First-principles data

Task: estimate the r2SCAN meta-GGA result for Rb2SnCl4 (C2/m).
Answer: ΔHf -1.75 eV per atom

Task: estimate the DFT (PBEsol) result for trigonal Ca3Mg6BiSb2As3 (P31m, #157).
Answer: ΔHf -0.78 eV per atom